Q: What does RPBE ΔSCF on r²SCAN+rVV10 geometries give for a B atom (in BI; bonded to I, and to 3 Cu of the surface) of reacted BI3 (split into BI (on Cu) and 2 × I (on Cu)) on pristine copper (111) substrate (coverage 1.14 × 10¹⁴ cm⁻²) (remark: its lab check passed, but had no case like this; other products may be lower)?
A: The EB(B 1s) (EF = 0, calibrated to one experimental line) is 189.34 eV.

Task: estimate the r²SCAN ΔSCF on HSE06 geometries result for an added B atom (bonded to 1 O at 1.33 Å and 2 Ge at 2.07 to 2.08 Å; 0.9 Å into the Si0.75Ge0.25 from the Si0.75Ge0.25/SiO2 interface at the channel's lower face) at a Si dangling bond (backed by two Ge and one O) with B in place of the Si (charge 0; 0.9 Å into the Si0.75Ge0.25 from the Si0.75Ge0.25/SiO2 interface at the channel's lower face) in a stack of HfO2/SiO2 on Si0.75Ge0.25(001) strained to Si (remark: atoms' shifts narrowly missed their lab check; one small model of the interface; the alloy is an ordered stand-in; a final state kept from drawing electrons into an empty level).
Answer: B 1s BE referenced to the Si0.75Ge0.25 VBM (calibrated to a single experimental peak) 190.09 eV

Task: estimate the PBEsol ΔSCF on r²SCAN+rVV10 geometries result for a B atom (bonded to 3 H, and to Si and 2 Ti of the surface) of intact adsorbed BH3 on clean C54-TiSi2(001) slab (coverage 0.64 × 10¹⁴ cm⁻²) (remark: its lab check passed, but had no case like this; the thin slab distorts; the surface is metastable, as it has a lower form; a bond of the surface opens).
Answer: EB(B 1s) (EF = 0, calibrated to one experimental line) 188.34 eV

Task: estimate the PBEsol ΔSCF on r²SCAN+rVV10 geometries result for a B atom (bonded to 3 I, and to O of the surface) of intact adsorbed BI3 on α-cristobalite SiO2(101) with 4.9 single silanols per nm² (coverage 0.61 per nm²) (remark: its lab check passed, but had no case like this).
Answer: B 1s core ionization energy (relative to the vacuum level of the surface with no adsorbate, calibrated using one experimental peak) 198.21 eV

Q: What does r²SCAN ΔSCF on r²SCAN+rVV10 geometries give for a B atom (bonded to 3 Cl, and to O of the surface) of intact adsorbed BCl3 on NH2-, OH- and NH-terminated amorphous Si2N2O (1.7, 3.4 and 3.4 per nm², respectively) (coverage 0.85 × 10¹⁴ cm⁻²) (remark: its lab check passed, but had no case like this; one small patch, and a learned potential made the glass; the surface is metastable, as it has a lower form; a bond of the surface opens)?
A: The B 1s core ionization energy (relative to the vacuum level of the surface with no adsorbate, calibrated using one experimental peak) is 197.17 eV.

Q: What does HSE06 ΔSCF on r²SCAN+rVV10 geometries give for a B atom (in BCl2; bonded to 2 Cl, and to O of the surface) of reacted BCl3 (split into BCl2 (on O and Zn) and Cl (on Zn)) on bare wurtzite ZnO(10-10) (coverage 0.75 per nm²) (remark: its lab check passed, but had no case like this; other products may be lower; less sure, as electrons probably drifted into a level that the hole pulls down)?
A: The B 1s core ionization energy (relative to the vacuum level of the surface with no adsorbate, calibrated using one experimental peak) is 198.62 eV.